With r2SCAN+rVV10, we obtain for a short-circuited W(110)/Hf0.5Zr0.5O2(001)/W(110) capacitor with a polar Pca2_1 film (8 cation planes thick, ordered alloy, bcc W strained to fit the film, abrupt single-domain model, polarization counted from cubic fluorite, with Ta in place of all the outermost cations and 1/2 O added for each outermost cation at its top interface, polarized away from the top interface, at the interface that the polarization points away from) (remark: not checked against measurements; the film reconstructed here) an areal density of contacts from the film's O to the electrode's W of 21.5 per nm², a shortest length of contacts from the film's O to the electrode's W of 2.00 Å, a mean length of contacts from the film's O to the electrode's W of 2.17 Å, an areal density of contacts from the film's Ta to the electrode's W of 25.2 per nm², a shortest length of contacts from the film's Ta to the electrode's W of 2.65 Å and a mean length of contacts from the film's Ta to the electrode's W of 3.35 Å.

Calculations on the WN/o-HfO2/WN stack in short circuit ((001)-oriented Pca2_1 film, N-terminated (0001) electrodes) (8 cation planes thick, NiAs-type WN strained to fit the film, abrupt single-domain model, polarization counted from cubic fluorite, at the interface that the polarization points away from) with r2SCAN+rVV10 (remark: not checked against measurements; the electrode is strained by up to 6.7%; an electrode reconstructed) yield an areal density of contacts from the film's O to the electrode's W of 7.6 per nm², a shortest length of contacts from the film's O to the electrode's W of 1.90 Å, a mean length of contacts from the film's O to the electrode's W of 2.02 Å, an areal density of contacts from the film's Hf to the electrode's W of 8.9 per nm², a shortest length of contacts from the film's Hf to the electrode's W of 3.21 Å and a mean length of contacts from the film's Hf to the electrode's W of 3.66 Å.